First-principles data

Task: estimate the r²SCAN+SOC result for GaZn3Ba (#107) (remark: doubtful: it includes the strain energy of another functional's geometry).
Answer: ΔH_f -0.29 eV/atom

Task: estimate the rVV10 result for Zn2TeS (#1).
Answer: ΔH_f -0.52 eV/atom

Task: estimate the hybrid DFT (HSE06) result for RuPSe (P21/c) (remark: doubtful: it includes the strain energy of another functional's geometry).
Answer: ΔH_f -0.64 eV/atom

Q: What does PET-OMat-S (machine-learned potential) give for Zn2HgCdMg2Te6 (#3)?
A: The ΔH_f is -0.44 eV/atom.